vdW-DF-cx gives a Co-for-Pd substitution (site 1 of 3) in Pd<sub>2</sub>Au<sub>3</sub>Cu (C2/m) (1 of 12 replaced) (remark: doubtful: it includes the strain energy of another functional's geometry) a substitutional energy of 1.1 eV.

v2-sregTM predicts that Cu<sub>4</sub>GaP<sub>10</sub> (R3m) has an electronic density of states near the Fermi level (within about 0.4 eV) of 0.344 states/eV per atom.

r²SCAN predicts that LaGa<sub>3</sub>Al<sub>4</sub>O<sub>12</sub> (Cm) has an average electron effective mass of 0.40 m0.

HSE06 gives a neutral Ge vacancy in Ca<sub>3</sub>Ga<sub>2</sub>Ge<sub>2</sub> (Immm) (35-atom supercell) an electronic density of states near the Fermi level (within about 0.4 eV) of 0.274 states/eV per atom.

PBEsol gives Ca<sub>2</sub>NBr(11-20) (R-3m) (7.3 Å slab) a conduction band minimum below the vacuum level of 1.8 eV.

vdW-DF predicts that a Ta-for-Y substitution (3-fold site) in Y<sub>5</sub>Ir<sub>2</sub>Ga (Fmmm) (1 of 20 replaced) has an electronic density of states near the Fermi level (within about 0.4 eV) of 0.948 states/eV per atom.

PBEsol predicts that a Pd-for-Pt substitution in TiPtCu<sub>4</sub> (F-43m) (12.5% Pd-doped) has an electronic density of states near the Fermi level (within about 0.4 eV) of 0.510 states/eV per atom.

r²SCAN gives YB<sub>6</sub>(110) (Pm-3m) (5.8 Å slab) a mean nearest-neighbour distance of 1.854 Å, a distance between the top and bottom atomic planes of the slab of 4.622 Å and a minimum interatomic distance of 1.629 Å.

r2SCAN+D3(BJ) gives a sheet of orthorhombic SiAs2 (Pbam) (2 layers) a calculated VBM–CBM gap of 1.4 eV.

PBEsol gives CoNiCu<sub>4</sub> (P3m1) a transverse sound velocity v<sub>t</sub> of the polycrystalline aggregate of 2.816 km/s and a Θ<sub>D</sub> (elastic) of 422.7 K.

BEEF-vdW predicts that a neutral Nb interstitial in HfNbInC (P-3m1) (32-atom cell, from the pure elements) (remark: doubtful: it includes the strain energy of another functional's geometry) has an E<sub>f</sub> of 5.9 eV.

PET-OMat-S (machine-learned potential) gives Mg<sub>3</sub>Ru(100) (I4/mmm) (8.2 Å slab) a surface energy γ of 0.9 J m-2.

r²SCAN predicts that a Se-for-Cl substitution in Ag<sub>2</sub>ZnCl<sub>4</sub> (I-4) (3.12% Se-doped) has a cell spin magnetic moment of 1 μ_B and a largest local magnetic moment (spin contribution) of 0.361 μ_B.

r²SCAN predicts that the (010) surface of Ga3Al2P4Sb (Imm2) (4.0 Å film) has a mean nearest-neighbour distance of 2.317 Å, a distance between the top and bottom atomic planes of the slab of 4.571 Å and a minimum interatomic distance of 2.267 Å.

PBEsol gives the (010) surface of LaTeO4F (C2/m) (7.6 Å film) an ionization energy of 7.4 eV.

r²SCAN gives a neutral Ni vacancy (site 5 of 5) in MoFeNi14 (P4/mmm) (32-atom cell, from the pure elements) (remark: doubtful) an E<sub>f</sub> of 1.7 eV.